Calculated properties

optB88-vdW//rev-vdW-DF2 gives TaBr/Al-terminated Al3Ta(110) with an I precoverage of 2.9 nm⁻² (cell cross-section 1.4 nm^2) (remark: the same calculation in rev-vdW-DF2 missed its lab check on clean surfaces; an adsorbed state may be short-lived) a formation energy referenced to solid Ta and gas-phase HBr and H2 of -0.87 eV and a coverage-induced change in adsorption energy from the clean surface (positive if weaker) of -0.50 eV. DFT (r2SCAN) gives the C_Si defect near the polar-face SiO2/4H-SiC interface (0.9 Å into the amorphous SiO2 from interface 2, the C face, (000-1), of 4H-SiC against SiO2, at a site bonded to 1 C + 3 O, Fermi level at the VBM of 4H-SiC, against graphite and Si) (remark: one site in one model; not checked against measurements) an E_f (q = 0) of 5.19 eV, an E_f (q = -1) of 9.67 eV and an E_f (q = -2) of 13.09 eV. RPBE//rev-vdW-DF2 predicts that CO-precovered Mo(110) (7.1 CO per nm²) with adsorbed OH (cell cross-section 1.12 nm^2) (remark: the same calculation in rev-vdW-DF2 missed its lab check on clean surfaces) has a formation energy referenced to gas-phase H2O and H2 of -0.83 eV and a coverage-induced change in adsorption energy from the clean surface (positive if weaker) of 0.05 eV. r²SCAN+rVV10//rev-vdW-DF2 gives C2H5 on Me-amd-precovered Rh(111) (2.5 Me-amd/nm²) (1.57 nm² cell, Me-amd: N,N'-dimethylacetamidinate) (remark: the same calculation in rev-vdW-DF2 missed its lab check on clean surfaces; the slab's lower magnetic state isn't used) a formation energy referenced to gas-phase CH4 and H2 of 0.99 eV. RPBE//rev-vdW-DF2 predicts that CH2OH adsorbed on Ru(0001) precovered with 5.9 CH3 per nm² (1.02 nm² cell) (remark: the same calculation in rev-vdW-DF2 missed its lab check on clean surfaces) has an E_form (ref. CH4(g), H2O(g), H2(g)) of 1.95 eV and a coverage-induced change in adsorption energy from the clean surface (positive if weaker) of 0.24 eV. HISS gives interstitial-type Zn defect near the boundary of non-crystalline HfO2 on non-crystalline InGaZn4O7 (5.9 Å into the amorphous HfO2 from interface 1, bonded to 5 O at charge +2, Fermi level at the VBM of amorphous InGaZn4O7, against hcp Zn) (remark: one site in one model; includes a wider rearrangement of the stack; not converged with the cell's size; a hybrid's energy for a metal is a doubtful reference; not checked against measurements) an E_f (q = +2) of -6.21 eV. RPBE//rev-vdW-DF2 predicts that Co(CO)2 adsorbed on the mixed aluminum/cobalt-terminated (110) face of CoAl already covered with 6.6 CO species per square nanometer (cell cross-section 0.91 nm^2) (remark: the same calculation in rev-vdW-DF2 missed its lab check on clean surfaces; the program warned about an electronic state; the layer rearranges into a higher form than its reference, and a lower one may exist) has an E_f (vs. Co(s), CH4(g), H2O(g), H2(g)) of 4.48 eV. r²SCAN+rVV10//rev-vdW-DF2 gives adsorbed SiCH3 on Si/Ti-terminated Ti5Si3(0001) (remark: the same calculation in rev-vdW-DF2 missed its lab check; run without spin, with rev-vdW-DF2's change with spin added; the program warned about an electronic state) an E_form (ref. CH4(g), SiH4(g), H2(g)) of -0.59 eV. hybrid DFT (HSE06) gives interstitial-type O defect near the boundary of non-crystalline SiO2 on non-crystalline InGaZnO4 (6.2 Å into the amorphous SiO2 from interface 2, bonded to 1 O + 1 Si at charge 0, Fermi level at the VBM of amorphous InGaZnO4, against O2 molecules) (remark: one site in one model; not checked against measurements) an E_f (q = 0) of 1.67 eV. r²SCAN+rVV10//rev-vdW-DF2 gives CCCHCCF adsorbed on Al/Cu-terminated θ-CuAl2(101) (remark: the same calculation in rev-vdW-DF2 missed its lab check) an E_form (ref. CH4(g), HF(g), H2(g)) of 9.49 eV. optB88-vdW//rev-vdW-DF2 gives SiH2I on Si-terminated NbSi2(10-12) with a preadsorbed CH3 density of 7.8 × 10¹⁴ cm⁻² (cell cross-section 1.53 nm^2) (remark: the same calculation in rev-vdW-DF2 missed its lab check on clean surfaces; the surface itself rearranges; an adsorbed state may be short-lived; may include a further rebuilding of the surface) an E_form (ref. SiH4(g), HI(g), H2(g)) of -0.91 eV. HISS gives interstitial-type O defect near the boundary of non-crystalline HfO2 on non-crystalline InGa3Zn2O8 (0.3 Å into the amorphous InGa3Zn2O8 from interface 1, bonded to 1 O + 2 Zn at charge +1, bonded to 2 Hf + 2 Zn at charge -2, Fermi level at the VBM of amorphous InGa3Zn2O8, against O2 molecules) (remark: one site in one model; not checked against measurements) an E_f (q = 0) of 0.81 eV. hybrid DFT (HSE06) predicts that interstitial-type H defect near the boundary of non-crystalline HfO2 on non-crystalline SiO2 (depth of 4.0 Å in amorphous HfO2 from interface 1, 1 O neighbor(s) in charge state +2, 3 Hf neighbor(s) in charge state -1, EF = E_VBM of a-HfO2, referenced to molecular H2) (remark: one site in one model; its depth differs with its charge; not checked against measurements) has an E_f (q = -1) of 4.72 eV. HISS predicts that interstitial O near the interface of monoclinic ZrO2(001) on amorphous SiO2 (2.4 Å into the monoclinic ZrO2 from interface 1, bonded to 1 O at charge +2, bonded to 1 Si + 1 Zr at charge -2, Fermi level at the VBM of monoclinic ZrO2, against O2 molecules) (remark: one site in one model; includes a wider rearrangement of the stack; the defect moves or rebonds away from this site; not converged with the cell's size; its depth differs with its charge; not checked against measurements) has an E_f (q = +2) of -4.54 eV. rev-vdW-DF2 gives Al(CH3)3F adsorbed on Pt(111) (remark: this method missed its lab check; a bond is so stretched that an adsorbate may be little more than its pieces) an E_f (vs. Al(s), CH4(g), HF(g), H2(g)) of -1.63 eV. RPBE//rev-vdW-DF2 gives Ni(CH3N(CH2)CH2CH2N(CH3)CH3)Cl2 adsorbed on Al-terminated NiAl(100) (remark: the same calculation in rev-vdW-DF2 missed its lab check) a formation energy with Ni(s), CH4(g), NH3(g), HCl(g) and H2(g) as reference species of 3.27 eV.